Simulation summary

CC(CF3)O(ads) → CF3CO(ads) + C(ads) on Ir(111); r²SCAN+rVV10//rev-vdW-DF2 (remark: not checked against measurements); ΔrE for separately adsorbed species: -0.22 eV